1. TiWC2 [R-3m], Cl substituting for C, 1 in 26: r2SCAN DOS within ~0.4 eV of E$_{F}$ 0.287 states/eV per atom
2. Cs2Y2Cd2TeSe5 [Amm2]: PET-OMat-S+D3(BJ) (machine-learned potential) polycrystalline transverse sound velocity 1.274 km/s, Debye temperature from elastic constants 133.7 K